Computed values

| Compound | Symmetry | Method | Interband ε2 (3 eV) | Interband ε2 (5 eV) |
|---|---|---|---|---|
| YMg3Rh8 | R3m, #160 | DFT (r2SCAN) | 11 | 6.8 |